compound  symmetry  functional  result
K2Au2ThTe4  C2/m  r2SCAN+rVV10  principal EFG component V_zz at the Au site 30.9 ×10²¹ V/m²; η_Q(Au) 0.17
UHg2  P6/mmm  DFT (r2SCAN)  principal EFG component V_zz at the Hg site 19.8 ×10²¹ V/m²; η_Q(Hg) 0.07; Hg quadrupolar coupling magnitude 185 MHz; highest Hg NQR frequency 92.7 MHz
SrRuOsP2  I-4m2  DFT (r2SCAN)  principal EFG component V_zz at the Os site 22.2 ×10²¹ V/m²; η_Q(Os) 0.00; Os quadrupolar coupling magnitude 463 MHz; highest Os NQR frequency 231 MHz
Zr6IrGe2  P-62m  DFT (r2SCAN)  principal EFG component V_zz at the Ir site 38.6 ×10²¹ V/m²; η_Q(Ir) 0.00; Ir quadrupolar coupling magnitude 762 MHz; highest Ir NQR frequency 381 MHz